Computed values

We ran DFT-r2SCAN on LaMgAg (P-62m) and found that its volume is 26.3 Å³/atom.